A C atom (bonded to 1 H at 1.10 Å and 3 Si at 1.81 to 1.84 Å; bonded to the added H; 0.7 Å into the 4H-SiC from the interface) at interstitial H (charge -1; 1.7 Å into the 4H-SiC from the interface) in a stack of 4H-SiC(1-100) with an overlayer of SiO2 was studied in hybrid DFT (HSE06) (remark: one small model of the interface), where its net charge on C from ground-state IAO population analysis equals -0.94 e.